{"compound": "the reactant complex of the gas-phase ligand exchange Ir(acac)(CO)2 + Al(CH3)2Cl → IrCl(CO)2 + Al(acac)(CH3)2", "system": "singlet; acac: acetylacetonate", "method": "ωB97M-V//ωB97X-D3(BJ)", "remark": "not checked against measurements", "ΔH(298 K) relative to separated reactants [kJ/mol]": -70.8}